Computed values

HSE06 on r2SCAN geometries predicts that an O atom (bonded to 1 Ga and 3 Zn; 3.54 Å from the defect) at interstitial H (charge -1; as a hydroxyl; nearest metals Zn at 2.5 Å, Zn at 2.5 Å, Zn at 3.2 Å, Ga at 3.6 Å and In at 3.6 Å) in amorphous InGaZnO4 of low density (4.75 g/cm³) (remark: such values missed their lab check; a learned potential made the glass; metals trap two of the electrons, and in HSE06 such forms are almost never as stable as charge +1; the sign means little, as η is near 1) has a C_Q(¹⁷O) of -2.57 MHz.